Simulation summary

According to PBEsol ΔSCF on r²SCAN+rVV10 geometries, a surface Y atom (bonded to 5 O, and to O of the adsorbate; 1.0 Å below the adsorbate-free surface's top heavy atom) beside reacted MoO2Cl2 (split into ClMoO2 (on O and Y) and Cl (on Y)) on bare (111) surface of cubic bixbyite Y2O3 (θ = 0.52 nm⁻²) (remark: its lab check passed, but had no case like this; its calibration, in a metal, may not carry over; other products may be lower; less sure for a transition metal in a compound) has a core-level Y 3d5/2 binding energy (from the vacuum level of the adsorbate-free surface, calibrated to one measured line) of 161.08 eV.